Computed values

alpha-Al2O3, vacancy–vacancy defect pair (V_O–V_O), charge +1, spin 1/2, about Ci symmetry, nucleus: O with 4 Al at 1.84 to 1.98 Å, 1.84 Å from the atom with the most spin, mean of 2 alike; hybrid DFT (HSE06); ¹⁷O HFC principal value Aii (lowest in magnitude): -6.41 MHz; principal component of A(¹⁷O) with the second-largest magnitude: -6.45 MHz; ¹⁷O A-tensor eigenvalue of largest magnitude: -12.5 MHz; core-polarization contribution to the ¹⁷O isotropic hyperfine coupling constant: 1.39 MHz
bare RuAl(110) surface, surface Ru atom (bonded to 6 Al and 4 Ru, and to 2 Si of the adsorbate; 0.1 Å above the adsorbate-free surface's top heavy atom) beside reacted Si2Cl6 (split into Cl3Si2 (on Ru) and 3 × Cl (on Al and Ru)), surface concentration Γ = 1.00 nm⁻²; RPBE ΔSCF on r2SCAN+rVV10 geometries (remark: its lab check passed, but had no case like this; other products may be lower); Ru 3d5/2 BE shift from the substrate signal: 0.64 eV
O vacancy with added H near the amorphous HfO2/amorphous In2O3 interface, depth in a-In2O3 = 6.5 Å, relative to interface 1; HISS (remark: one site in one model; a lower structure may be missing; the passivant doesn't stay bonded at the defect; a nearby site is lower; a lower state of another sort isn't counted; its depth differs with its charge; not checked against measurements); reaction energy of passivation with H2 as the atomic reservoir, EF at midgap of amorphous In2O3 (negative if exothermic): -2.71 eV
wurtzite GaN (P63mc), Pb on Ga's site, in its lowest form at each charge; DD-r2SCAN (remark: not checked against measurements); (0/-1) charge transition level above the VBM: 3.35 eV; pressure coefficient of the (0/-1) charge transition level with respect to the valence band edge: 18 meV/GPa; pressure coefficient of the (0/-1) transition level relative to the conduction band, as depth below the CBM: 20 meV/GPa
aqueous-phase [Co(HO2)2(H2O)3], trigonal bipyramidal, quartet, ligand bound by 2 O, protonated at O ×2; ligand, in any protonation state: peroxide; B3LYP-D4/C-PCM with no outer waters; Co–O(ligand) distance: 1.927 Å; distance from Co to the nearest coordinated water oxygen: 2.074 Å; longest Co–OH2 bond length: 2.208 Å
NO(ads) on Cu(111), A = 0.9 nm²; rev-vdW-DF2; WF at 8.9 per nm²: 6.07 eV; Bader net charge per adsorbed species (mean) at 8.9/nm²: -0.46 e; WF at 11.1 per nm²: 6.17 eV; Bader net charge per adsorbed species (mean) at 11.1/nm²: -0.43 e; WF at 13.3 per nm²: 5.79 eV; Bader net charge per adsorbed species (mean) at 13.3/nm²: -0.37 e
diamond cubic Si, arsenic–nitrogen defect pair (As_Si–N_i), charge +1, spin 1/2, about C1 symmetry, nucleus: Si with 4 Si at 2.37 to 2.46 Å, 3.3 Å from the atom with the most spin; PBEsol on HSE06 geometries (remark: this charge is never the stable one); spin-up minus spin-down electron count in the atom's Voronoi cell: 0.052 electrons
gas-phase reaction GeH3(OiPr) → GeH3 + OiPr; a collision-limit estimate on ωB97M(2)//PBE0-D3(BJ) (remark: not checked against measurements); upper-bound log10 k(p→∞) at 200 °C, with k in s⁻¹: -22.8; upper-bound log10 k(p→∞) at 300 °C, with k in s⁻¹: -15.6; upper-bound log10 k(p→∞) at 400 °C, with k in s⁻¹: -10.6
H-transfer step from adsorbed CHCHCHCHCCHC to the Ir(111) surface, CHCHCHCHCCHC* → CCHCHCHCCHC* + H*; RPBE//rev-vdW-DF2 (remark: not checked against measurements); ΔE_rxn (species adsorbed separately): -0.10 eV
surface dissociation step SiFI* + * → SiF* + I* on Ni/Si-terminated NiSi(111); r2SCAN+rVV10//rev-vdW-DF2 (remark: not checked against measurements; the surface itself rearranges; an adsorbate has partly split); ΔE_rxn (species adsorbed separately): -0.72 eV
sinoite (Si2N2O), phosphorus–hydrogen defect pair (P_Si–H_i), charge 0, C1 symmetry, local vibrational mode: the highest of 4, mainly a stretch of P-H; DFT (r2SCAN); proportion of the vibrational mode's kinetic energy localised on the hydrogen of the defect: 0.97; proportion of the vibrational mode's kinetic energy localised on the phosphorus of the defect: 0.03
antiparallel bilayer of MoSi2N4 in AbBcBbA CbBaBbC stacking, atomic planes listed from the bottom, A/B/C for anions and a/b/c for cations; r2SCAN+rVV10 (remark: not checked against measurements); Γ-point valence band edge referenced to the upper vacuum level: -5.432 eV; contribution of layer 1 from the bottom to the valence band maximum: 50 %; contribution of layer 2 from the bottom to the valence band maximum: 50 %; E_CBM(K) − E_vac (top side): -3.559 eV; wavefunction weight on layer 1 from the bottom at the conduction band edge Ec: 50 %; wavefunction weight on layer 2 from the bottom at the conduction band edge Ec: 50 %